DFT results

## α-cristobalite SiO₂(101) with a single-silanol density of 4.9 nm⁻², band of the O-H stretch of hydrogen-bonded OH bonded to Al and Si (one mode per cell) at the reacting site after the step O-SiMe3* + AlCl3 → O-AlCl2* + SiMe3Cl (earlier: SiMe3(NMe2) binds at O-H and loses NMe2 as HNMe2), cell area 1.6 nm²
rev-vdW-DF2 results
remark: not checked against measurements; the product may have lower forms
infrared intensity (per cell, field normal to the surface): 0.1 km/mol

## amorphous In-Ga-Zn oxide (In:Ga:Zn = 2:1:2), Zn atom (with a share of the trapped electrons; neighbours O at 1.97, 2.03 and 2.11 Å; nearest metal In at 2.71 Å; 2.46 Å from the defect) at an O vacancy holding one H (charge -1; as H on metal; the missing O was bonded to 1 Ga and 3 Zn; nearest metals Zn at 1.7 Å, Ga at 2.1 Å, Zn at 2.5 Å, Zn at 2.8 Å and In at 2.8 Å)
r²SCAN ΔSCF results
remark: not checked against measurements; a learned potential made the glass; it may ionize in a larger cell; metals trap two of the electrons, and in HSE06 such forms are almost never as stable as charge +1; without the cell's charged background, about 0.2 eV higher per unit of positive charge
core-level Zn 2p binding-energy shift (relative to its element's mean in the defect-free film): 0.23 eV

## diamond cubic Si [Fd3̄m], Ga on a lattice site adjacent to an interstitial Co atom, charge 0, spin 1, about C3v symmetry, nucleus: Si with 3 Si at 2.35 to 2.36 Å, 1 Ga at 2.45 Å and 1 Co at 2.72 Å, 2.72 Å from the atom with the most spin, mean of 3 alike
hybrid DFT (HSE06) results
remark: the isotropic part lacks core polarization
isotropic ²⁹Si hyperfine coupling a: -14.0 MHz
axial ²⁹Si hyperfine coupling b (A∥ = a + 2b): -0.60 MHz

## a-Ga-Zn-O (cation ratio Ga:Zn = 1:5), O atom (bonded to 4 Zn; 3.81 Å from the defect) at an O vacancy with one H 2.3 Å away (charge -1; as H on metal; the missing O was bonded to 2 Ga and 1 Zn; the metals nearest to the vacant site are Ga at 1.6 Å, Ga at 1.8 Å, Zn at 2.5 Å, Zn at 2.9 Å and Zn at 3.3 Å)
DFT (r2SCAN) results
remark: not checked against measurements; a learned potential made the glass; metals trap two of the electrons, and in HSE06 such forms are almost never as stable as charge +1; without the cell's charged background, about 0.2 eV higher per unit of positive charge; with the core hole its sign may differ
initial-state O 1s binding-energy shift (relative to its element's mean in the defect-free film): -0.13 eV
initial-state O 1s binding-energy shift (relative to the same atom without the defect): 0.01 eV

## bare m-WO₃(001) surface, ordered monolayer of the phosphonic acid C11H23O3P (R-PO(OH)2 → RPO3H* + H*, R = undec-10-enyl, H* on a surface anion)
rev-vdW-DF2 results
remark: not checked against measurements; a small difference, which magnifies errors; at one density or more, protons moved, so the layer isn't quite the equation's product
reaction energy per added molecule (on going from 1.84 to 3.69 per nm², negative if favourable): -2.7 eV

## a-In-Ga-O (cation ratio In:Ga = 1:5), Ga atom (bonded to 5 O; 3.50 Å from the defect) at interstitial H (charge -1; as H on metal; nearest metals Ga at 1.6 Å, In at 2.0 Å, In at 3.3 Å, Ga at 3.4 Å and Ga at 3.5 Å)
HSE06 on r²SCAN geometries results
remark: such values missed their lab check; a learned potential made the glass; usually not the lowest form at this charge
quadrupole coupling C_Q of ⁷¹Ga: -11.3 MHz

## gaseous PtMe3(NH2), name: amidotrimethylplatinum
ωB97M-V//ωB97X-D3(BJ) results
change in the cation's energy on relaxing from the neutral's geometry: -0.69 eV
change in the anion's energy on relaxing from the neutral's geometry: -1.07 eV

## 4H-SiC, vanadium atom occupying a Si lattice site adjacent to the C self-interstitial, 4H polytype, charge +3, Cs symmetry, local vibrational mode: the highest of 4, an asymmetric C-C-C stretch
DFT (r2SCAN) results
share of the mode's kinetic energy (on the defect's C): 0.68
share of the mode's kinetic energy (on a C 1.41 Å from the defect's C, the higher in share of 2 such): 0.21
share of the mode's kinetic energy (on a C 1.41 Å from the defect's C, the lower in share of 2 such): 0.09
angle of the motion from the c axis (for the defect's C): 21 degrees

## protonolysis reaction RuHF₄(g) + H₂(g) → RuH₂F₃(g) + HF(g)
PW6B95-D3(BJ)//ωB97X-D3(BJ) results
remark: the same calculation in ωB97M-V missed its lab check on activation energies; spin-contaminated
activation enthalpy at 298 K (from separated reactants, doublet path): 181.1 kJ/mol

## hydroxylated monoclinic HfO2(-111), with 2.3 terminal OH and 2.3 bridging OH per nm², O atom (in C8H19HfO3; bonded to C and Hf) of the adsorbed product of the step O-Hf(OtBu)3* + H2O → O-Hf(OH)(OtBu)2* + tBuOH (earlier: Hf(OtBu)4 binds at O-H and loses OtBu as tBuOH), coverage 0.76 per nm²
PBEsol ΔSCF on r²SCAN+rVV10 geometries results
remark: its lab check passed, but had no case like this; the product may have lower forms
core-level O 1s binding energy (from the vacuum level of the adsorbate-free surface, calibrated to one measured line): 536.41 eV
core-level O 1s binding-energy shift (relative to the substrate's own line): 1.06 eV

## cubic ZrN [Fm3̄m], free-standing wire, 1.03 nm across and running along [100],, 32 atoms per unit cell, composition Zr₁₆N₁₆
PBEsol + non-self-consistent spin-orbit coupling on rescaled r²SCAN geometries results
density of states at the Fermi level: 0.581 states/(eV atom)

## polar orthorhombic Hf₀.₅Zr₀.₅O₂ (No. 29) with 1.56% of the anions replaced by C and 1.56% of the O sites vacant to balance charge, σ = 0, single SQS configuration, Hf₁₆Zr₁₆CO₆₂
hybrid DFT (HSE06) results
remark: not checked against measurements
mean optical permittivity: 4.67

## alpha-Al₂O₃ [R3̄c], Tc atom occupying an Al lattice site, charge +2, spin 1, about C1 symmetry, nucleus: Tc with 6 O at 1.85 to 1.99 Å, part of the defect and with the most spin
r²SCAN on HSE06 geometries results
remark: not checked against measurements; the sign means little, as η is near 1
quadrupole coupling eQVzz/h of ⁹⁹Tc: 37.6 MHz

## ordered Hf₀.₅Zr₀.₅O₂ [Pc], Y atom occupying a Zr lattice site adjacent to an interstitial H atom, polar orthorhombic phase, Hf and Zr in alternate (001) planes, charge -1, spin 1/2, about C1 symmetry, nucleus: Zr with 7 O at 2.04 to 2.31 Å, 3.55 Å from the atom with the most spin
r²SCAN on HSE06 geometries results
remark: this charge is never the stable one
net spin on the atom (in its Voronoi cell): 0.011 electrons

## CF₂ on Ge(111) terminated by one Cl atom per surface Ge atom, coverage 0.80 × 10¹⁴ cm⁻², molecular state
r²SCAN+rVV10 results
remark: not checked against measurements; at best metastable, as a reacted form is lower in r2SCAN+rVV10
adsorption energy (negative if bound): -0.15 eV

## pristine Mo(110), one impact of a neutral 50 eV Ar atom, 0 K slab, normal-incidence trajectory whose line lies 0.87 Å from one Mo at the top and 0.84 Å from another Mo 2.1 Å under the top
r²SCAN molecular dynamics results
remark: one trajectory, not a mean
kinetic energy of the atoms that stay (at the run's end, after 473 fs): 6.12 eV
gain in potential energy (at the run's end, after 473 fs): 12.38 eV
energy carried off by the damping that stands for the surrounding solid (at the run's end, after 473 fs): 23.57 eV